[PBE] trigonal VSiC2 (space group P3m1): electronic density of states near the Fermi level (within about 0.4 eV) = 0.508 states/eV per atom
[PBE+D3(BJ)] tetragonal YGaN2 (space group P-4m2): elastic modulus C13 = 115.0 GPa, elastic modulus C33 = 166.3 GPa, elastic modulus C44 = 27.59 GPa